DFT (r2SCAN) run on Ag2Au9In (P4/mmm) finished: CIE 1976 lightness = 86, CIE a* = 13, CIELAB b* = 18, C* (CIELAB color) = 22